Relaxed structures from a DFT study of N on O's site near the interface of Al2O3 on GaN(0001)

They can include metastable forms and reference structures, such as a clean host or a free molecule. Learned potentials proposed many of the starting structures, and made any amorphous part.

A periodic cell (Al52Ga75H4N76O78, net moment 1 μB), relaxed in r2SCAN:
285
Lattice="11.4785 0 0 -0.4415 11.47 0 -0.3313 -0.3754 23.6772" pbc="T T T"
N 3.447 0.898 0.001
N 7.865 5.498 0.04
N 8.746 2.456 0.107
N 2.532 4.011 0.08
N 10.957 4.789 0.12
N 0.791 10.073 0.058
N 6.546 0.175 0.236
N 4.75 6.27 0.168
N 6.96 8.554 0.151
N 3.901 9.371 0.186
N 1.685 7.059 0.253
N 10.044 7.829 0.295
N 9.154 10.886 0.283
N 0.349 1.686 0.389
Ga 5.177 1.491 0.689
Ga 2.188 2.204 0.707
Ga 7.361 3.74 0.675
Ga 2.543 10.634 0.748
Ga 10.467 3.022 0.769
Ga 4.321 4.473 0.752
Ga 1.227 5.24 0.803
Ga 9.577 6.003 0.805
Ga 6.557 6.75 0.772
Ga 3.482 7.577 0.817
Ga 0.341 8.347 0.843
Ga 5.668 9.83 0.825
Ga 10.962 11.312 0.807
Ga 8.307 0.733 0.853
Ga 8.682 9.081 0.886
N 5.193 1.445 2.675
N 2.121 2.207 2.688
N 10.499 2.979 2.732
N 7.399 3.73 2.676
N 4.31 4.493 2.715
N 1.23 5.264 2.745
N 6.533 6.788 2.732
N 2.542 10.624 2.713
N 8.291 0.693 2.78
N 9.614 6.016 2.755
N 3.438 7.565 2.755
N 0.355 8.326 2.776
N 8.723 9.091 2.809
N 5.65 9.857 2.762
N 10.952 11.366 2.757
Ga 3.44 0.934 3.348
Ga 5.644 3.219 3.337
Ga 6.512 0.185 3.372
Ga 0.355 1.698 3.357
Ga 8.725 2.485 3.376
Ga 2.553 3.984 3.366
Ga 10.945 4.755 3.392
Ga 7.843 5.5 3.362
Ga 4.765 6.276 3.358
Ga 1.676 7.043 3.397
Ga 10.058 7.803 3.394
Ga 6.956 8.569 3.406
Ga 3.871 9.358 3.373
Ga 0.801 10.107 3.408
Ga 9.176 10.882 3.406
N 6.52 0.18 5.32
N 3.426 0.935 5.306
N 0.349 1.692 5.317
N 8.741 2.469 5.33
N 5.646 3.225 5.297
N 2.542 3.984 5.323
N 10.945 4.749 5.344
N 7.85 5.516 5.314
N 4.76 6.29 5.311
N 1.666 7.04 5.344
N 10.063 7.806 5.343
N 6.967 8.587 5.348
N 3.868 9.356 5.324
N 0.786 10.104 5.35
N 9.185 10.879 5.351
Ga 4.318 4.5 5.928
Ga 11.393 -0.085 5.993
Ga 8.289 0.68 5.967
Ga 5.189 1.447 5.951
Ga 2.105 2.2 5.974
Ga 10.511 2.961 5.981
Ga 7.408 3.737 5.955
Ga 1.227 5.26 5.992
Ga 9.611 6.023 5.968
Ga 6.532 6.794 5.951
Ga 3.434 7.567 5.953
Ga 0.346 8.318 5.99
Ga 8.746 9.089 5.977
Ga 5.636 9.869 5.962
Ga 2.547 10.628 5.977
N -0.073 -0.096 7.948
N 8.293 0.668 7.917
N 5.176 1.45 7.896
N 2.098 2.199 7.935
N 10.52 2.95 7.941
N 7.416 3.738 7.903
N 4.315 4.511 7.871
N 9.608 6.02 7.917
N 6.542 6.813 7.894
N 3.427 7.573 7.9
N 0.348 8.311 7.942
N 8.766 9.089 7.925
N 5.633 9.881 7.908
N 2.534 10.628 7.925
N 1.218 5.259 7.961
Ga 8.738 2.45 8.542
Ga 5.636 3.233 8.504
Ga 2.573 3.977 8.542
Ga 4.77 6.3 8.488
Ga 6.979 8.615 8.515
Ga 3.864 9.363 8.541
Ga 6.511 0.202 8.558
Ga 3.424 0.931 8.584
Ga 0.351 1.668 8.629
Ga 10.905 4.747 8.579
Ga 7.843 5.527 8.557
Ga 1.678 7.056 8.576
Ga 10.067 7.787 8.586
Ga 0.792 10.083 8.613
Ga 9.195 10.879 8.578
N 5.632 3.255 10.429
N 4.782 6.323 10.408
N 6.99 8.665 10.446
N 6.486 0.251 10.505
N 3.399 0.927 10.539
N 8.74 2.452 10.479
N 2.601 3.976 10.502
N 7.815 5.533 10.518
N 10.071 7.753 10.539
N 3.854 9.376 10.481
N 9.217 10.887 10.523
N 0.347 1.637 10.624
N 10.877 4.744 10.552
N 1.698 7.031 10.559
N 0.803 10.02 10.576
Ga 7.392 3.72 11.047
Ga 1.225 5.218 10.999
Ga 10.475 2.928 11.138
Ga 4.378 4.559 11.064
Ga 6.512 6.868 11.069
Ga 3.49 7.587 11.086
Ga 8.774 9.11 11.09
Ga 5.634 9.922 11.058
Ga 8.28 0.668 11.176
Ga 5.145 1.525 11.171
Ga 2.124 2.215 11.203
Ga 2.539 10.614 11.206
Ga 9.536 6.02 11.271
Ga 0.34 8.239 11.251
Ga -0.511 11.273 11.293
H 8.316 0.612 12.709
O 1.104 5.037 12.831
O 6.586 7.383 12.832
O 4.781 1.956 12.941
O 7.315 3.373 12.871
O 4.778 4.79 12.903
O 3.88 7.505 12.888
O 9.074 8.967 12.919
O 5.34 9.992 12.873
O 1.832 2.462 13.04
O 10.393 3.007 13.074
O 9.034 6.131 13.127
O -0.248 10.715 13.088
O 2.56 10.844 13.091
O 0.225 7.863 13.161
Al 5.602 3.324 13.736
Al 8.144 7.674 13.661
Al 0.505 3.599 13.782
Al 5.297 8.376 13.802
Al 8.726 2.904 13.876
Al 4.023 6.062 13.918
Al 0.836 6.386 13.932
Al 4.172 10.884 13.93
Al 10.57 9.212 14.063
Al 1.131 11.159 14.299
Al 2.842 2.421 14.52
O 8.639 1.333 14.74
O -0.294 5.239 14.816
O 2.422 6.208 14.759
O 6.962 8.621 14.849
Al 9.338 5.734 14.906
O 5.522 0.474 15
O 4.108 3.634 14.982
O 4.249 9.415 14.966
O 5.08 6.854 15.06
O 9.642 7.625 15.093
O 0.405 0.802 15.153
O 3.028 0.768 15.22
O 6.635 2.986 15.224
O 8.972 4.015 15.178
O 0.713 9.647 15.228
O 9.439 10.25 15.212
Al 10.135 0.509 15.357
O 1.351 3.166 15.353
Al 7.011 1.179 15.582
O 7.528 5.945 15.641
Al 7.956 9.642 15.937
Al 6.498 7.318 16.123
Al 7.458 4.226 16.283
Al 4.487 0.85 16.49
Al 2.414 6.5 16.507
Al 0.615 1.986 16.615
Al -0.161 5.061 16.62
O 7.244 11.094 16.55
Al 4.344 3.986 16.713
Al 4.066 9.161 16.655
O 10.314 1.455 16.823
O 2.577 8.226 16.843
O 9.727 5.82 16.947
O 0.743 6.487 16.905
Al 0.976 9.122 16.883
Al 9.616 7.603 17.008
O 7.968 8.274 17.078
O 6.137 1.444 17.197
O 3.818 2.391 17.262
O 5.323 8.059 17.347
O 5.921 4.545 17.36
O 3.23 5.23 17.414
O 10.77 8.887 17.416
O 3.971 10.757 17.444
O -0.026 3.556 17.505
O 8.495 3.824 17.77
Al 9.559 2.467 18.019
Al 7.134 0.371 18.069
O 1.51 1.415 18.084
O 1.55 9.875 18.471
O 8.482 1.193 18.744
Al 9.057 5.364 18.692
Al 3.31 2.334 18.952
O 9.685 7.215 18.988
Al 5.06 7.689 19.063
Al 10.259 9.312 19.086
Al 1.502 0.009 19.171
Al 5.89 4.651 19.187
O 5.895 10.803 19.248
O -0.668 11.037 19.188
O 2.135 3.684 19.344
Al 4.076 10.671 19.346
Al 0.308 3.471 19.38
Al 2.921 5.332 19.372
O 4.644 6.021 19.423
O 3.735 8.826 19.422
O 8.667 10.115 19.372
O 10.559 2.196 19.5
O 10.702 4.96 19.451
O 1.668 6.656 19.463
O 3.414 0.627 19.57
Al 1.925 8.464 19.642
Al 9.842 0.496 19.656
O 4.814 3.284 19.662
O 7.531 5.211 19.705
Al -0.206 6.673 19.808
O 6.486 8.1 19.942
Al 7.094 9.695 19.874
O 0.091 8.511 20.064
N 1.457 -0.144 21.176
O 6.739 2.094 21.344
O 0.54 3.625 21.308
O 3.037 5.15 21.302
O 3.952 10.642 21.322
O 9.327 0.624 21.401
H 0.731 0.511 21.476
O 5.801 4.78 21.539
O 2.021 8.698 21.457
O 3.429 2.312 21.564
Al 5.247 2.951 21.551
O 8.964 3.86 21.58
Al 7.6 5.132 21.647
O 10.781 6.322 21.555
O 7.223 9.767 21.644
Al 3.172 0.496 21.702
O 8.012 6.923 21.727
O 4.815 7.655 21.745
O 10.013 9.254 21.754
Al 0.447 9.588 21.784
Al 8.357 2.134 21.893
Al 2.238 3.652 21.866
Al 10.61 4.52 21.911
Al 6.621 8.072 21.89
Al 4.472 5.905 21.982
Al 3.651 9.021 22.007
Al 9.621 7.521 22.146
Al 8.756 10.477 22.14
H 6.249 -0.225 22.892
H 1.344 6.708 22.909
N 5.271 2.869 23.658

A periodic cell (Al52Ga75H4N76O78, charge +2, net moment 1 μB), relaxed in r2SCAN:
285
Lattice="11.4785 0 0 -0.4415 11.47 0 -0.3313 -0.3754 23.6772" pbc="T T T"
N 2.555 3.993 0.054
N 7.89 5.483 0.061
N 6.977 8.574 0.129
N 0.797 10.035 0.1
N 6.547 0.172 0.236
N 0.343 1.666 0.225
N 8.753 2.449 0.154
N 10.978 4.743 0.173
N 4.765 6.284 0.167
N 3.913 9.363 0.207
N 1.697 7.041 0.276
N 10.048 7.792 0.338
N 9.17 10.88 0.321
Ga 5.164 1.476 0.678
Ga 2.154 2.198 0.726
Ga 7.372 3.733 0.714
Ga 10.487 2.979 0.828
Ga 4.327 4.481 0.754
Ga 1.25 5.219 0.829
Ga 6.58 6.76 0.774
Ga 3.488 7.568 0.845
Ga 5.683 9.828 0.845
Ga 2.543 10.615 0.773
Ga 10.981 11.317 0.846
Ga 8.305 0.721 0.883
Ga 9.595 5.969 0.855
Ga 0.342 8.311 0.894
Ga 8.696 9.068 0.91
N 5.179 1.438 2.655
N 2.111 2.198 2.681
N 7.39 3.721 2.689
N 4.309 4.487 2.705
N 6.534 6.785 2.727
N 2.54 10.617 2.719
N 8.283 0.683 2.797
N 10.5 2.957 2.759
N 1.234 5.248 2.759
N 9.613 5.995 2.787
N 3.437 7.556 2.768
N 0.352 8.309 2.807
N 8.721 9.079 2.823
N 5.648 9.849 2.768
N 10.955 11.362 2.77
Ga 5.633 3.208 3.342
Ga 6.5 0.18 3.379
Ga 3.43 0.931 3.354
Ga 0.355 1.685 3.386
Ga 8.719 2.475 3.395
Ga 2.555 3.967 3.378
Ga 10.946 4.735 3.414
Ga 7.833 5.492 3.381
Ga 4.767 6.269 3.366
Ga 1.678 7.027 3.418
Ga 10.05 7.788 3.418
Ga 6.952 8.562 3.422
Ga 3.87 9.35 3.386
Ga 0.796 10.097 3.423
Ga 9.173 10.873 3.419
N 6.5 0.174 5.321
N 3.413 0.926 5.305
N 0.337 1.682 5.332
N 8.721 2.463 5.341
N 5.628 3.215 5.295
N 2.533 3.972 5.329
N 7.828 5.507 5.325
N 4.748 6.28 5.314
N 3.856 9.345 5.328
N 10.931 4.738 5.357
N 1.656 7.028 5.355
N 10.045 7.797 5.357
N 6.948 8.579 5.356
N 0.774 10.092 5.355
N 9.167 10.871 5.358
Ga 4.307 4.492 5.934
Ga 8.269 0.672 5.969
Ga 5.173 1.441 5.954
Ga 2.094 2.189 5.98
Ga 10.491 2.951 5.983
Ga 7.385 3.728 5.965
Ga 1.214 5.248 5.994
Ga 9.592 6.011 5.973
Ga 6.512 6.788 5.963
Ga 3.422 7.556 5.96
Ga 0.332 8.306 5.991
Ga 8.726 9.081 5.983
Ga 5.619 9.864 5.968
Ga 2.534 10.617 5.974
Ga 10.935 11.371 5.992
N -0.1 -0.113 7.94
N 8.263 0.663 7.918
N 5.154 1.447 7.897
N 2.077 2.186 7.939
N 10.487 2.941 7.939
N 7.379 3.73 7.915
N 4.297 4.504 7.877
N 9.575 6.01 7.919
N 6.508 6.81 7.905
N 3.405 7.564 7.907
N 0.324 8.299 7.939
N 8.731 9.081 7.928
N 5.606 9.88 7.913
N 2.513 10.616 7.917
N 1.193 5.25 7.959
Ga 8.705 2.443 8.54
Ga 5.604 3.222 8.521
Ga 2.55 3.973 8.524
Ga 4.739 6.291 8.499
Ga 6.943 8.613 8.52
Ga 3.841 9.355 8.539
Ga 6.484 0.2 8.562
Ga 3.409 0.912 8.566
Ga 0.316 1.654 8.597
Ga 10.877 4.739 8.56
Ga 7.807 5.521 8.552
Ga 1.654 7.046 8.569
Ga 10.038 7.782 8.567
Ga 0.77 10.071 8.592
Ga 9.164 10.873 8.56
N 4.736 6.311 10.431
N 6.447 0.262 10.514
N 3.384 0.9 10.523
N 8.697 2.449 10.482
N 5.586 3.241 10.464
N 2.569 3.97 10.481
N 10.837 4.738 10.534
N 7.76 5.532 10.515
N 10.031 7.755 10.519
N 6.937 8.668 10.457
N 3.822 9.37 10.48
N 9.175 10.883 10.502
N 0.298 1.619 10.59
N 1.666 7.017 10.557
N 0.775 10.008 10.552
Ga 7.354 3.717 11.046
Ga 1.187 5.203 10.973
Ga 2.088 2.186 11.085
Ga 10.437 2.921 11.102
Ga 4.332 4.55 11.077
Ga 6.462 6.875 11.067
Ga 3.449 7.592 11.08
Ga 8.73 9.109 11.053
Ga 5.587 9.941 11.073
Ga 8.247 0.661 11.174
Ga 5.097 1.514 11.187
Ga 9.496 6.021 11.212
Ga 0.304 8.229 11.22
Ga 2.503 10.595 11.197
Ga -0.55 11.25 11.241
H 8.284 0.573 12.703
O 1.056 4.971 12.81
O 6.47 7.406 12.85
O 1.874 2.37 12.915
O 7.283 3.357 12.881
O 3.831 7.566 12.899
O 8.987 8.963 12.889
O 5.248 10.093 12.885
O 4.68 1.95 13.022
O 4.731 4.763 12.951
O -0.311 10.602 13.026
O 10.394 2.998 13.059
O 8.936 6.141 13.064
O 0.17 7.803 13.12
O 2.483 10.825 13.089
Al 0.592 3.444 13.645
Al 8.042 7.688 13.615
Al 5.617 3.321 13.785
Al 5.213 8.493 13.79
Al 8.729 2.927 13.867
Al 4.036 6.113 13.88
Al 0.835 6.344 13.882
Al 10.497 9.154 13.991
Al 4.08 11.037 13.992
Al 1.03 11.014 14.222
Al 3.001 2.331 14.311
O 8.653 1.343 14.689
O 2.428 6.149 14.702
Al 9.349 5.739 14.756
O -0.325 5.382 14.871
O 6.908 8.662 14.86
O 0.399 0.791 14.973
O 9.56 7.63 14.995
O 4.231 9.521 14.994
O 5.62 0.502 15.051
O 4.187 3.495 15.072
O 5.001 6.882 15.122
O 3.195 0.74 15.162
O 1.456 3.128 15.18
O 8.971 4.075 15.155
O 0.62 9.518 15.221
O 9.413 10.251 15.186
Al 10.15 0.517 15.268
O 6.705 3.014 15.257
Al 7.087 1.229 15.599
O 7.549 6.022 15.716
Al 7.903 9.725 15.903
Al 6.432 7.365 16.116
Al 7.496 4.275 16.308
Al 0.644 2.051 16.394
Al 2.538 6.507 16.419
Al 4.565 0.992 16.476
Al -0.136 5.23 16.65
O 7.318 11.187 16.597
O 10.338 1.595 16.663
Al 4.049 9.236 16.664
Al 4.336 3.947 16.777
O 0.808 6.723 16.794
Al 9.478 7.646 16.77
O 2.673 8.204 16.802
Al 0.88 8.702 16.793
O 9.768 5.95 17.108
O 7.946 8.4 17.113
O 6.199 1.499 17.255
O 0.202 3.68 17.419
O 5.936 4.544 17.387
O 3.224 5.234 17.419
O 5.341 8.185 17.366
O 3.86 2.381 17.483
O 10.662 8.748 17.459
O 3.722 10.88 17.465
O 1.467 1.122 17.601
O 8.573 3.838 17.778
Al 9.6 2.44 17.982
Al 7.246 0.476 18.114
Al 2.411 -0.129 18.156
O 1.421 9.698 18.344
O 8.669 1.132 18.823
Al 9.115 5.381 18.765
Al 5.119 7.762 19.081
Al 10.16 8.853 19.143
Al 5.971 4.71 19.198
O 6.029 10.815 19.229
Al 3.563 2.407 19.264
Al 0.419 3.525 19.308
O 10.717 2.223 19.36
O 2.242 3.661 19.359
O 10.801 4.974 19.424
Al 2.97 5.368 19.358
O 4.699 6.071 19.398
O 9.644 7.164 19.359
O 3.77 8.919 19.429
O 3.426 0.555 19.541
O 1.698 6.67 19.475
O 9.055 10.21 19.458
Al 1.937 8.493 19.646
Al 4.262 10.686 19.574
O 7.59 5.211 19.742
Al 10.129 0.594 19.833
O 5.011 3.312 19.772
Al 7.337 9.744 19.816
O 6.592 8.188 19.893
Al -0.133 6.607 19.961
O 0.124 8.493 20.126
O 0.538 0.253 20.238
N 1.263 -0.264 21.254
O 0.575 3.634 21.283
O 3.097 5.156 21.28
O 6.795 2.042 21.376
O 3.409 2.278 21.394
O 3.977 10.686 21.392
O 9.435 0.664 21.486
O 2.056 8.739 21.46
Al 5.37 2.985 21.643
O 9.009 3.841 21.595
O 5.854 4.819 21.589
O 7.331 9.81 21.585
Al 3.082 0.488 21.717
Al 7.642 5.136 21.706
O 10.843 6.261 21.663
O 4.859 7.694 21.689
Al 2.26 3.668 21.849
O 8.012 6.92 21.753
O 10.016 9.177 21.819
Al 6.673 8.123 21.871
Al 0.394 9.448 21.872
Al 8.395 2.13 21.963
Al 10.655 4.46 21.991
Al 4.513 5.934 21.996
Al 3.677 9.024 22.057
Al 9.623 7.452 22.198
Al 8.831 10.484 22.196
H 6.269 -0.22 22.893
H -0.031 1.272 22.882
H 1.346 6.679 22.934
N 3.075 0.514 23.643
N 5.27 2.864 23.639

A periodic cell (Al52Ga75H4N76O78, charge -1), relaxed in r2SCAN:
285
Lattice="11.4785 0 0 -0.4415 11.47 0 -0.3313 -0.3754 23.6772" pbc="T T T"
N 3.441 0.902 0.012
N 7.863 5.501 0.044
N 8.744 2.46 0.11
N 2.527 4.009 0.083
N 10.956 4.791 0.118
N 0.797 10.091 0.094
N 6.543 0.176 0.237
N 0.345 1.689 0.197
N 4.747 6.269 0.179
N 6.961 8.555 0.16
N 3.897 9.371 0.189
N 1.682 7.066 0.256
N 10.047 7.831 0.296
N 9.16 10.895 0.287
Ga 5.165 1.492 0.676
Ga 2.166 2.194 0.703
Ga 7.359 3.741 0.672
Ga 4.315 4.467 0.748
Ga 8.304 0.733 0.845
Ga 10.487 3.007 0.752
Ga 1.227 5.245 0.793
Ga 9.579 6.006 0.798
Ga 6.556 6.75 0.772
Ga 3.479 7.581 0.816
Ga 0.343 8.362 0.839
Ga 5.662 9.832 0.818
Ga 2.549 10.644 0.753
Ga 10.972 11.345 0.807
Ga 8.688 9.088 0.88
N 5.194 1.447 2.677
N 2.116 2.207 2.684
N 10.508 2.975 2.715
N 7.403 3.732 2.68
N 4.311 4.493 2.719
N 1.231 5.267 2.743
N 6.534 6.789 2.737
N 2.547 10.627 2.726
N 8.292 0.695 2.778
N 9.616 6.017 2.755
N 3.439 7.566 2.759
N 0.355 8.33 2.78
N 8.727 9.093 2.809
N 5.651 9.858 2.763
N 10.955 11.379 2.755
Ga 3.438 0.942 3.343
Ga 5.646 3.219 3.331
Ga 6.512 0.188 3.365
Ga 0.358 1.702 3.358
Ga 8.734 2.487 3.364
Ga 2.552 3.98 3.358
Ga 10.946 4.75 3.38
Ga 7.845 5.501 3.358
Ga 4.764 6.275 3.354
Ga 1.675 7.045 3.392
Ga 10.061 7.804 3.388
Ga 6.959 8.572 3.4
Ga 3.873 9.361 3.372
Ga 0.8 10.115 3.401
Ga 9.182 10.887 3.397
N 6.523 0.18 5.32
N 3.428 0.937 5.308
N 0.351 1.693 5.321
N 8.746 2.469 5.326
N 5.649 3.225 5.297
N 2.544 3.984 5.322
N 10.947 4.748 5.34
N 7.853 5.516 5.314
N 4.763 6.29 5.312
N 1.668 7.041 5.344
N 10.065 7.806 5.342
N 6.97 8.587 5.347
N 3.872 9.355 5.327
N 0.788 10.105 5.35
N 9.188 10.88 5.349
Ga 5.191 1.447 5.946
Ga 7.412 3.736 5.949
Ga 4.319 4.499 5.923
Ga 6.535 6.795 5.947
Ga 3.436 7.566 5.95
Ga -0.084 -0.085 5.99
Ga 8.293 0.681 5.96
Ga 2.108 2.201 5.972
Ga 10.513 2.962 5.977
Ga 1.228 5.259 5.986
Ga 9.615 6.022 5.963
Ga 0.348 8.32 5.985
Ga 8.749 9.09 5.973
Ga 5.639 9.869 5.958
Ga 2.549 10.629 5.972
N -0.07 -0.098 7.948
N 8.297 0.667 7.915
N 5.179 1.448 7.895
N 2.101 2.197 7.935
N 10.523 2.949 7.94
N 7.42 3.737 7.901
N 4.318 4.509 7.869
N 9.612 6.018 7.916
N 6.546 6.812 7.893
N 3.43 7.571 7.9
N 0.351 8.309 7.94
N 8.769 9.088 7.924
N 5.637 9.879 7.907
N 2.537 10.626 7.923
N 1.221 5.257 7.959
Ga 8.742 2.449 8.54
Ga 5.639 3.231 8.501
Ga 2.576 3.976 8.539
Ga 4.774 6.299 8.485
Ga 6.982 8.614 8.515
Ga 3.868 9.361 8.538
Ga 6.515 0.201 8.555
Ga 3.427 0.929 8.581
Ga 0.354 1.666 8.627
Ga 10.909 4.746 8.578
Ga 7.847 5.526 8.556
Ga 1.681 7.054 8.574
Ga 10.07 7.785 8.585
Ga 0.794 10.08 8.611
Ga 9.198 10.877 8.577
N 5.636 3.251 10.426
N 4.787 6.321 10.406
N 6.992 8.665 10.447
N 6.491 0.249 10.502
N 3.404 0.922 10.536
N 8.746 2.45 10.477
N 2.607 3.973 10.5
N 7.819 5.531 10.517
N 10.073 7.749 10.537
N 3.858 9.373 10.477
N 9.221 10.883 10.523
N 0.351 1.633 10.622
N 10.881 4.741 10.552
N 1.703 7.028 10.557
N 0.805 10.016 10.575
Ga 7.397 3.717 11.046
Ga 1.231 5.214 11
Ga 10.482 2.925 11.14
Ga 4.384 4.557 11.063
Ga 6.516 6.867 11.073
Ga 3.495 7.585 11.085
Ga 8.777 9.106 11.094
Ga 5.636 9.921 11.063
Ga 8.285 0.666 11.175
Ga 5.149 1.52 11.168
Ga 2.129 2.211 11.202
Ga 2.542 10.608 11.205
Ga 9.54 6.016 11.276
Ga 0.343 8.233 11.253
Ga -0.506 11.269 11.297
H 8.32 0.61 12.707
O 1.115 5.028 12.828
O 6.594 7.386 12.834
O 4.786 1.946 12.939
O 7.319 3.358 12.866
O 4.793 4.788 12.898
O 3.891 7.506 12.884
O 9.08 8.96 12.919
O 5.335 10.001 12.876
O 1.841 2.452 13.037
O 10.402 2.995 13.074
O 9.041 6.121 13.127
O -0.247 10.715 13.09
O 2.559 10.829 13.084
O 0.228 7.848 13.157
Al 5.607 3.315 13.739
Al 8.153 7.666 13.673
Al 0.516 3.593 13.79
Al 5.302 8.386 13.809
Al 8.732 2.893 13.874
Al 4.036 6.062 13.914
Al 0.845 6.375 13.936
Al 4.163 10.899 13.945
Al 10.574 9.203 14.075
Al 1.137 11.14 14.305
Al 2.856 2.403 14.519
O 8.654 1.324 14.74
O 2.436 6.199 14.75
O -0.28 5.213 14.808
O 6.964 8.625 14.849
Al 9.347 5.726 14.915
O 5.544 0.474 15.006
O 4.117 3.628 14.971
O 4.255 9.421 14.97
O 5.085 6.86 15.057
O 9.632 7.621 15.086
O 3.061 0.738 15.197
O 0.431 0.776 15.189
O 6.643 2.977 15.221
O 8.965 4.011 15.166
O 0.709 9.621 15.215
O 9.444 10.252 15.211
O 1.371 3.142 15.349
Al 10.153 0.509 15.372
Al 7.03 1.174 15.591
O 7.524 5.946 15.636
Al 7.965 9.637 15.938
Al 6.498 7.321 16.131
Al 7.456 4.226 16.277
Al 4.512 0.842 16.505
Al 2.425 6.507 16.5
Al 0.639 1.988 16.648
Al -0.141 5.064 16.619
O 7.26 11.091 16.557
Al 4.342 3.986 16.708
Al 4.069 9.167 16.664
O 10.324 1.495 16.811
O 2.586 8.229 16.824
O 9.734 5.796 16.909
O 0.743 6.513 16.858
Al 0.972 9.107 16.883
Al 9.602 7.578 17.029
O 7.959 8.266 17.074
O 6.16 1.443 17.205
O 3.823 2.386 17.239
O 5.92 4.548 17.349
O 3.226 5.227 17.4
O 5.319 8.057 17.354
O 10.75 8.874 17.387
O 0.03 3.572 17.505
O 3.996 10.756 17.452
O 8.492 3.818 17.762
Al 9.541 2.456 18.028
Al 7.142 0.357 18.08
O 1.543 1.437 18.132
O 1.533 9.875 18.446
Al 9.055 5.349 18.692
O 8.497 1.171 18.75
Al 3.275 2.318 18.925
O 9.653 7.156 18.947
Al 10.291 9.37 19.044
Al 5.045 7.699 19.075
O -0.682 11.079 19.073
Al 5.878 4.654 19.183
Al 1.492 0.006 19.256
O 5.912 10.788 19.256
Al 0.319 3.47 19.386
O 2.141 3.696 19.352
O 10.703 4.951 19.442
Al 2.914 5.341 19.384
O 4.636 6.026 19.415
O 1.66 6.659 19.444
O 3.716 8.83 19.434
O 8.69 10.096 19.405
Al 4.087 10.676 19.383
O 10.546 2.222 19.497
O 3.482 0.65 19.564
O 4.803 3.293 19.647
Al 9.876 0.517 19.683
O 7.523 5.198 19.702
Al 1.888 8.486 19.661
Al -0.222 6.675 19.789
Al 7.111 9.686 19.889
O 6.477 8.099 19.95
O 0.055 8.493 20.004
N 1.471 -0.165 21.132
O 6.732 2.104 21.339
O 0.538 3.639 21.31
O 3.032 5.153 21.311
O 3.969 10.63 21.336
O 9.313 0.633 21.408
Al 5.227 2.943 21.528
O 5.794 4.783 21.541
O 10.769 6.322 21.541
O 1.986 8.633 21.487
O 3.436 2.313 21.578
O 8.958 3.864 21.583
Al 7.594 5.136 21.642
Al 3.1 0.475 21.668
O 8.017 6.927 21.73
O 7.241 9.758 21.657
O 4.81 7.652 21.755
O 10.041 9.262 21.775
Al 0.477 9.707 21.811
Al 8.346 2.138 21.895
Al 2.238 3.639 21.861
Al 10.607 4.528 21.905
Al 6.618 8.072 21.897
Al 4.466 5.905 21.991
Al 3.621 9.015 21.998
Al 9.634 7.536 22.141
Al 8.779 10.477 22.138
H 6.234 -0.229 22.892
H 0.048 1.241 22.851
H 1.347 6.734 22.912
N 5.272 2.872 23.666
